* low-density a-InGaZnO$_{4}$ (ρ = 4.75 g/cm³), O atom (neighbours Zn at 2.03 Å (which has 5 O), In at 2.04 Å (4 O), In at 2.13 Å (5 O); 2.52 Å from the defect) at an O vacancy (charge +2; the missing O was bonded to 3 In; nearest metals In at 2.2 Å, In at 2.3 Å, In at 2.6 Å, Ga at 3.3 Å and Zn at 3.7 Å), 1 eV broadening, energy scale calibrated to ZnO's measured peak: LAK with a full core hole on r²SCAN geometries (remark: such values missed their lab check; a learned potential made the glass; includes a lasting rearrangement of the glass) rising-edge energy at 0.25 Mb in the O K-edge absorption spectrum 529.98 eV, spectral centroid E$_{c}$ of the oxygen K-edge absorption in the range 528 to 548 eV 538.07 eV, location of the 1st of 5 maxima in the O K-edge absorption cross-section 530.3 eV, absorption peak position E$_{peak}$ at the O K edge (peak 2 of 5) 532.2 eV, position of the 3rd of 5 oxygen K-edge X-ray absorption peaks 533.5 eV, O K-edge XAS peak position (4th of 5 peaks) 536.1 eV
* OZn, gallium substituting for zinc next to copper substituting for zinc, charge +1, spin 1/2, about C1 symmetry, nucleus: Ga with 4 O at 1.84 to 1.87 Å, part of the defect, 3.37 Å from the atom with the most spin: PBEsol on HSE06 geometries (remark: rough, as it's sensitive to the k-mesh; the isotropic part lacks core polarization) isotropic hf interaction constant a of ⁶⁹Ga -5.60 MHz, ⁶⁹Ga anisotropic hyperfine parameter b (A∥ = a + 2b) 0.36 MHz
* polar Pca21 HfO$_{2}$ containing 6.25 La atoms per 100 cation sites and 1.56 compensating vacancies per 100 O sites (dopants successively filling adjacent cation sheets normal to [001]), stress-free, Hf30La2O63 cell, single domain, axis 1 the long one and 3 along the polarization as counted from fluorite: DFT (r2SCAN) (remark: not checked against measurements) elastic modulus C44 89 GPa, elastic modulus C55 84 GPa, elastic modulus C66 120 GPa
* freestanding (101)-oriented HfO$_{2}$ thin film 8 cation layers thick, cut from the ferroelectric orthorhombic Pca2_1 phase, polar axis c, with 5 H2O taken up on each face per 36 Å² cell: r²SCAN+rVV10 (remark: not checked against measurements; some molecules are loosely bound and turn easily; sensitive to the arrangement of H) E$_{vac}$(P+ face) − E$_{vac}$(P− face) -4.06 eV
* gaseous CoEt(CO)3, name: tricarbonyl(ethyl)cobalt: binary-encounter-Bethe (BEB) theory on G0W0 levels//ωB97X-D3(BJ) (remark: not checked against measurements) peak electron-impact TICS 18.9 Å², energy of the electron-impact ionisation cross-section maximum 94 eV
* α-quartz SiO$_{2}$(10$\bar{1}$0) at a vicinal silanol density of 7.6 nm⁻², reaction O-H* + InMe3 → O-InMe2* + CH4 (first ligand exchange), 1.31 nm² cell: transition-state theory on RPBE//r²SCAN+rVV10 (remark: r2SCAN+rVV10 missed its lab check on barriers) log10(rate/s⁻¹) per free site from the gas at 1 Torr, 100 °C -8.4, log10(rate/s⁻¹) per free site from the gas at 1 Torr, 200 °C -6.7, log10(rate/s⁻¹) per free site from the gas at 1 Torr, 300 °C -5.6, log10(rate/s⁻¹) per free site from the gas at 1 Torr, 400 °C -4.8
* the gas-phase ligand exchange WH2Cp2 + BCl3 → WHCp2Cl + BHCl2: transition-state theory with Eckart tunneling on ωB97M-V//ωB97X-D3(BJ) (remark: not checked against measurements) log10 of the fraction of collisions leading to reaction at 100 °C (high-pressure limit) -12.6, log10 of the fraction of collisions leading to reaction at 200 °C (high-pressure limit) -11.2, log10 of the fraction of collisions leading to reaction at 300 °C (high-pressure limit) -10.3, log10 of the fraction of collisions leading to reaction at 400 °C (high-pressure limit) -9.6
* amorphous form of Ga$_{2}$O$_{3}$, Ga atom (bonded to 5 O; 3.68 Å from the defect) at interstitial H (charge -1; as H on metal; nearest metals Ga at 1.6 Å, Ga at 2.0 Å, Ga at 2.7 Å, Ga at 2.9 Å and Ga at 2.9 Å): DFT (r2SCAN) (remark: such values missed their lab check; a learned potential made the glass; usually not the lowest form at this charge) quadrupole interaction constant C_Q of the ⁷¹Ga nucleus 5.3 MHz, quadrupolar asymmetry parameter η$_{Q}$ 0.78
* slab model of the monoclinic HfO$_{2}$ ($\bar{1}$11) surface (P21/c, free-standing, 6 cation layers), with 2 H2O taken up on each face, doped with 2 La for Hf and 1 O vacancy per 44 Å² cell, dopants in the second cation layer: r²SCAN+rVV10 (remark: not checked against measurements; sensitive to the arrangement of H) Δ(E$_{vac}$,near − E$_{vac}$,far) on doping (faces near to and far from the dopants) -0.33 eV
* NH$_{2}$NH* on CH$_{2}$CHCH$_{2}$-precovered Ir(211), 1.8 CH$_{2}$CHCH$_{2}$ nm⁻², 1.09 nm² cell: r²SCAN+rVV10//rev-vdW-DF2 (remark: the same calculation in rev-vdW-DF2 missed its lab check on clean surfaces) formation energy ΔE$_{f}$ with respect to gaseous NH$_{3}$ and H$_{2}$ 0.35 eV, ΔE$_{ads}$ relative to the clean surface (positive = weaker adsorption) 0.35 eV
* alpha-MoO$_{3}$ (Pnma), selenium substituting for oxygen, on the 4c site with 1 Mo neighbours at a mean 1.67 Å: G₀W₀@r²SCAN + r²SCAN+rVV10 relaxation energies (remark: the host's gap is unsure; not converged with the cell's size; not checked against measurements) (4+/2+) thermodynamic transition level above the valence band edge 1.56 eV, (2+/0) thermodynamic transition level above the valence band edge 1.99 eV
* TiSi2 (Fddd), free-standing 2.03 nm diameter [100] nanowire, with a the shortest axis and c the longest, 111 atoms per repeat, as Ti37Si74, 300 K, current along the wire: DFT (r2SCAN) (remark: not checked against measurements) ballistic conductance at E − E$_{F}$ = -0.2 eV 22.4 G₀, ballistic conductance at E − E$_{F}$ = -0.1 eV 21.4 G₀, ballistic conductance at E − E$_{F}$ = +0.1 eV 20.4 G₀, ballistic conductance at E − E$_{F}$ = +0.2 eV 19.5 G₀
* amorphous In-Ga-Zn-O (In:Ga:Zn = 1:3:6), O atom (bonded to 1 In and 3 Zn; to 1 In and 2 Zn without the defect; 2.52 Å from the defect) at an O vacancy (charge +2; the missing O was bonded to 1 In and 3 Zn; nearest metals Zn at 2.2 Å, Zn at 2.2 Å, Zn at 2.3 Å, In at 2.4 Å and Zn at 3.0 Å): HSE06 on r²SCAN geometries (remark: such values missed their lab check; a learned potential made the glass; includes a lasting rearrangement of the glass) ¹⁷O NMR quadrupolar coupling parameter C_Q 4.95 MHz
* amorphous In-Ga oxide (In:Ga = 2:1), O atom (bonded to 1 In and 2 Ga; 3.48 Å from the defect) at an O vacancy holding one H (charge -1; as H on metal; the missing O was bonded to 2 In and 1 Ga; nearest metals Ga at 1.6 Å, In at 1.9 Å, In at 2.4 Å, In at 3.1 Å and Ga at 3.1 Å): DFT (r2SCAN) (remark: such values missed their lab check; a learned potential made the glass; metals trap two of the electrons, and in HSE06 such forms are almost never as stable as charge +1) ¹⁷O NMR quadrupolar coupling parameter C_Q 5.26 MHz, quadrupolar asymmetry parameter η$_{Q}$ 0.51
* aqueous-phase hydrolysis of the Si-O linkage by water in the SiH$_{2}$(GeH$_{3}$)-OH cluster representing SiGe, 3 further explicit waters, in pure water, associative path: DLPNO-CCSD(T)/CBS//B3LYP-D4 plus ωB97M-V/SMD solvation (remark: this method missed its lab check) largest free energy barrier at 25 °C measured from the reactants or any preceding minimum 106.5 kJ/mol, log10 of the Eyring rate constant per bond (s⁻¹) in pure water at 25 °C -5.9
* amorphous In-Ga-Zn-O (In:Ga:Zn = 1:1:4), O atom (bonded to 1 In and 3 Zn; 3.39 Å from the defect) at an O vacancy (charge +2; the missing O was bonded to 4 Zn; nearest metals Zn at 1.9 Å, Zn at 2.0 Å, Zn at 2.2 Å, Zn at 2.5 Å and Zn at 3.4 Å): HSE06 on r²SCAN geometries (remark: such values missed their lab check; a learned potential made the glass; includes a lasting rearrangement of the glass) ¹⁷O NMR quadrupolar coupling parameter C_Q -1.95 MHz
* CdTe, cadmium vacancy next to indium substituting for cadmium, charge -1, atom: Te with 3 Cd at 2.78 to 2.79 Å, 2.6 Å from the defect: DFT (r2SCAN) ground-state Bader charge of Te -0.53 e, Te Bader charge variation ΔQ with respect to the perfect lattice 0.07 e
* gas-phase reaction Rh[MeC(NMe)2](CO)$_{2}$ + Cl → Rh(CH$_{3}$NC(CH$_{3}$)NCH$_{2}$)(CO)$_{2}$ + HCl, Me-amd: N,N'-dimethylacetamidinate: transition-state theory with Eckart tunneling on r²SCAN-D4//ωB97X-D3(BJ) (remark: not checked against measurements; in ωB97M-V at 300 °C it's limited by collisions, so only an upper bound; overstated, as the saddle lies below the reactants) log10 of the high-pressure-limit rate constant (cm³ molecule⁻¹ s⁻¹) at 100 °C -9.4, log10 of the high-pressure-limit rate constant (cm³ molecule⁻¹ s⁻¹) at 200 °C -9.3, log10 of the high-pressure-limit rate constant (cm³ molecule⁻¹ s⁻¹) at 300 °C -9.3, log10 of the high-pressure-limit rate constant (cm³ molecule⁻¹ s⁻¹) at 400 °C -9.3
* GaN, gallium vacancy next to indium substituting for gallium, charge -2, spin 1/2, about Cs symmetry, nucleus: Ga with 4 N at 1.85 to 1.99 Å, 3.84 Å from the atom with the most spin, mean of 2 alike: DD-PBE0 on HSE06 geometries ⁶⁹Ga nuclear quadrupole coupling eQV_zz/h -30.9 MHz, N↑ − N↓ in the atom's Voronoi cell -0.001 electrons
* Rh(111) slab, initially bare, with S surface coverage of 5.4 atoms per square nanometre, reaction 1/2 S2(g) → S(surface), 0.75 nm² cell: r²SCAN+rVV10 (remark: this method missed its lab check; r2SCAN+rVV10's magnetism here may be an artefact) average ΔE of reaction over the coverage range from zero to the present coverage -3.24 eV, mean energy of reaction for raising the coverage from 4.0 per nm² to this value -3.14 eV
* Si, selenium on a lattice site next to aluminum on a lattice site, charge 0, spin 1/2, about C3v symmetry, nucleus: Si with 3 Si at 2.34 Å and 1 Se at 2.50 Å, with the most spin, mean of 3 alike: DD-PBE0 on HSE06 geometries (remark: probably depends on the cell's size) N↑ − N↓ in the atom's Voronoi cell 0.112 electrons
* amorphous In-Ga-Zn oxide (In:Ga:Zn = 4:1:1), O atom (bonded to 3 In and 1 Ga; 2.57 Å from the defect) at interstitial H (charge -1; as H on metal; nearest metals In at 1.9 Å, In at 2.0 Å, In at 2.7 Å, In at 2.9 Å and In at 3.5 Å): DFT (r2SCAN) (remark: not checked against measurements; a learned potential made the glass; usually not the lowest form at this charge; without the cell's charged background, about 0.2 eV higher per unit of positive charge; with the core hole its sign may differ) initial-state O 1s core-level shift (CLS) from the mean O binding energy in the defect-free film 0.15 eV, initial-state O 1s core-level shift (CLS) from the same atom's binding energy in the pristine structure -0.09 eV
* beta-Si3N4 (P63/m), vacancy of Si next to interstitial H, net spin 1 μB at charge 0 and 0 μB at charge -1: HSE06 + one-dimensional multiphonon theory (remark: from an extrapolated curve; near or past the s-wave limit, so it only shows fast capture; such values missed their lab check badly, and real capture can be far faster) σ$_{p}$(T = 300 K) for direct multiphonon capture of a hole at a defect of charge -1 2.6e-13 cm², σ$_{p}$(T = 150 K) for direct multiphonon capture of a hole at a defect of charge -1 5.1e-13 cm², σ$_{p}$(T = 450 K) for direct multiphonon capture of a hole at a defect of charge -1 1.8e-13 cm², C$_{p}$ (300 K, direct multiphonon capture, defect charge q = -1 before capture) 3e-06 cm³/s, E$_{a}$(σ$_{p}$) near 300 K, q = -1 before capture -0.02 eV
* non-crystalline Al$_{2}$O$_{3}$ layer over a non-crystalline InGaZnO$_{4}$ underlayer, Al atom (bonded to 4 O at 1.72 to 1.87 Å; bonded to the added O; 3.8 Å into the amorphous Al2O3 from the interface) at interstitial O (charge 0; 2.3 Å into the amorphous Al2O3 from the interface) in a stack: PBEsol ΔSCF on HSE06 geometries (remark: atoms' shifts narrowly missed their lab check; one small model of the interface; includes a wider rearrangement of the stack; atoms move off their sites; the frozen core made Al's shifts 12% off in test molecules) change in the same atom's Al 2p binding energy on introducing the defect 0.73 eV, initial-state term of ΔE$_{B}$(Al 2p) relative to the same atom in the defect-free model 0.74 eV, final-state (screening) contribution to the Al 2p binding energy shift relative to the same atom in the defect-free structure -0.01 eV
* hydrogen-modified monolayer MoS$_{2}$ with 1.4 H per nm², recoil ejection of SH from the surface, kick along the outward normal to the group SH as a whole, which has 3 S-Mo bonds to the surface and whose S lies 1.06 Å below the highest atom, 1.40 nm² cell at 0 K, one trajectory after a recoil of 3.371 eV: r²SCAN molecular dynamics normal component of the SH kinetic energy after 13.64 fs 2.46 eV, normal component of the SH kinetic energy after 26.84 fs 1.57 eV, normal component of the SH kinetic energy after 46.64 fs 0.88 eV, normal component of the SH kinetic energy after 71.46 fs 0.48 eV, normal component of the SH kinetic energy after 106.66 fs 0.28 eV
* unpassivated a-Al$_{2}$O$_{3}$, recoil ejection of O from the surface, kick along the outward normal to the O atom, which has 2 O-Al bonds to the surface and is outermost, 1.11 nm² cell at 0 K, one trajectory after a recoil of 11.21 eV: r²SCAN molecular dynamics (remark: a learned potential made the glass) perpendicular kinetic energy E$_{⊥}$ of O at 4.73 fs 9.80 eV, perpendicular kinetic energy E$_{⊥}$ of O at 10.04 fs 6.80 eV, perpendicular kinetic energy E$_{⊥}$ of O at 15.4 fs 4.38 eV, perpendicular kinetic energy E$_{⊥}$ of O at 23.35 fs 2.90 eV, perpendicular kinetic energy E$_{⊥}$ of O at 32.5 fs 2.09 eV, perpendicular kinetic energy E$_{⊥}$ of O at 44.69 fs 1.42 eV
* adatom of oxygen on the NiSi(010) surface terminated by a mixed nickel–silicon layer, axes b < a < c, the most weakly bound atom of an adsorbed layer of 5.2 O atoms/nm² (3 per cell), with the others left on the surface, most stable site: rev-vdW-DF2 maximum host-atom displacement induced by all O atoms in the cell 0.40 angstrom, energy needed to deform the host lattice to accommodate all O atoms in the cell 0.87 eV
* amorphous form of In$_{2}$O$_{3}$, O atom (bonded to 4 In; 3.30 Å from the defect) at an O vacancy with one H 3.8 Å away (charge -1; as H on metal; the missing O was bonded to 3 In; the metals nearest to the vacant site are In at 1.8 Å, In at 1.9 Å, In at 2.2 Å, In at 3.5 Å and In at 3.5 Å): DFT (r2SCAN) (remark: not checked against measurements; a learned potential made the glass; it may ionize in a larger cell; metals trap two of the electrons, and in HSE06 such forms are almost never as stable as charge +1; without the cell's charged background, about 0.2 eV higher per unit of positive charge; with the core hole its sign may differ) initial-state O 1s core-level shift (CLS) from the mean O binding energy in the defect-free film 0.30 eV, initial-state O 1s core-level shift (CLS) from the same atom's binding energy in the pristine structure -0.15 eV
* ScF$_{3}$(100), fivefold site, ligand transfer F* + SiCl4 → Cl* + SiFCl3, which hands Cl to a top Sc atom (originally bonded to 5 F), 1.62 nm² cell: r²SCAN+rVV10 (remark: not checked against measurements) energy of adsorption before the reaction step (negative if bound) -0.67 eV, ΔE (separated reactants → separated products) -0.50 eV, reaction energy from the separated reactants to the adsorbed products, before desorption -0.87 eV, ΔE$_{des}$ of the gaseous product 0.37 eV
* Pca2_1 Hf$_{0.5}$Zr$_{0.5}$O$_{2}$:(Ga,Sc) with 3.12% Ga and 3.12% Sc on the cation sublattice and 1.56% charge-compensating V_O on the O sublattice, stress-free, one quasi-random Hf15Zr15GaScO63 cell, single domain, axis 1 the long one and 3 along the polarization as counted from fluorite: r²SCAN+rVV10 (remark: not checked against measurements) piezoelectric modulus d$_{33}$ -1.8 pm/V, piezoelectric modulus d$_{31}$ -2.3 pm/V, piezoelectric modulus d$_{32}$ -2.4 pm/V, piezoelectric modulus d$_{15}$ -2.6 pm/V, piezoelectric modulus d$_{24}$ 9.4 pm/V, thin-film piezoelectric coefficient d33,f along c, substrate-clamped -3.29 pm/V
* the reaction N2O* → N2* + O* on Mo(110) precovered with 1.7 PhEt per nm², 1.75 nm² cell, PhEt: ethylbenzene: harmonic transition-state theory on RPBE//rev-vdW-DF2 (remark: the layer rearranges into a higher form than its reference, and a lower one may exist; the search may have missed a lower arrangement of the layer; no saddle was found on the path) log10 of the site-normalized backward rate constant in s⁻¹ at unit coverages, 300 °C -16.1, decadic logarithm of the reactive sticking coefficient at 300 °C in the absence of blocking by the layer 0.0
* gas-phase abstraction by O from Cu(N,N'-dimethylacetamidinate), giving Cu(CH$_{3}$NC(CH$_{3}$)NCH$_{2}$) + OH, Me-amd: N,N'-dimethylacetamidinate: CCSD(T)//ωB97X-D3(BJ) (remark: the same calculation in ωB97M-V missed its lab check on transition metals' reaction enthalpies) heat of reaction ΔH at 298 K -92.4 kJ/mol